With r²SCAN+rVV10, we obtain for C22H18CoN2O10 (#2) a mean N Bader volume of 13.3 Å³, a mean H Bader volume of 4.2 Å³, a mean Co Bader volume of 9.5 Å³, a mean C Bader volume of 8.9 Å³ and a mean O Bader volume of 16.2 Å³.

Calculations on Sc3Nb (#139) with r2SCAN yield a mean Sc Bader volume of 14.7 Å³ and a mean Nb Bader volume of 44.5 Å³.